First-principles data

Crystal, Symmetry, System, Functional, Result
rhombohedral Se₂SnZn, R3m, "2D sheet, 1 layer", PBE+D3(BJ), hole effective mass (harmonic mean over directions) 0.234 m_e
Ti2CN, R-3m, "(11-20) surface, 4.5 Å film", LDA, work function φ 4.07 eV